AlBNSb [R3m, No. 160], Zn_Al, x_Zn = 25%
functional: r2SCAN
remark: doubtful
density of states N(E) averaged over approximately E_F ± 0.4 eV: 0.092 states/eV per atom

tungsten mononitride (WN) [P6₃mc, No. 186], C_N, substituted fraction x = 1/18
functional: PBEsol
density of states N(E) averaged over approximately E_F ± 0.4 eV: 0.654 states/eV per atom

Mg₄CoO₅ [R-3m, No. 166], N_O (site 1 of 3), x_N = 20%
functional: PBE
remark: doubtful: the average over energy may be far from the value at the Fermi level itself, and can even change the other way
density of states N(E) averaged over approximately E_F ± 0.4 eV: 0.016 states/eV per atom

Si₈CGe₇ [Amm2, No. 38]
functional: r2SCAN
density of states N(E) averaged over approximately E_F ± 0.4 eV: 0.048 states/eV per atom

InCu₃O₂ [R-3m, No. 166], neutral V_Cu, 24-atom supercell
functional: revPBE
remark: doubtful
density of states N(E) averaged over approximately E_F ± 0.4 eV: 0.165 states/eV per atom

SrAg₄Sb₂ [R-3m, No. 166]
functional: PBEsol+D3(BJ)
density of states N(E) averaged over approximately E_F ± 0.4 eV: 0.173 states/eV per atom

TiMo₂TaS₈ [Pmm2, No. 25], Cl_S (next to 1 Mo and 2 Ti), substituted fraction x = 1/32
functional: r2SCAN+D3(BJ)
density of states N(E) averaged over approximately E_F ± 0.4 eV: 0.421 states/eV per atom

ordered Pd₂Ge₀.₅Si₀.₅ [P-6, No. 174]
functional: PBEsol
density of states N(E) averaged over approximately E_F ± 0.4 eV: 0.219 states/eV per atom